Calculated properties

| Crystal | Case | Method | Remark | log10(θ) at adsorption-desorption equilibrium for the intact molecule, 250 °C, reactions ignored |
|---|---|---|---|---|
| bare (100) face of TiN | bis(ethylcyclopentadienyl)ruthenium adsorbed on a full inhibitor layer of 1-hexyne (bound by BuCCH → C6H9* + ½ H2; 5.6 per nm²), less one molecule per cell,, lateral cell area 1.78 nm², under 10 Pa of gas | transition-state theory on rev-vdW-DF2//r2SCAN+rVV10 | not checked against measurements; its electronic state is in doubt; with estimated vibrations | -9.4 |